{"formula": "aqueous [Pd(CH2N5)(OH)(H2O)2]", "case": "square planar, singlet, ligand bound by 1 ring N; ligand, in any protonation state: 5-aminotetrazolate", "xc": "B3LYP-D4/C-PCM with 12 explicit outer waters", "average distance between Pd and the coordinating ring N of the ligand [Å]": 1.990, "mean Pd–O(hydroxido) bond length [Å]": 1.996, "average Pd–Ow bond distance [Å]": 2.082, "H-bond count with outer waters (solute as donor)": 3, "nHB accepted from outer-shell waters": 6}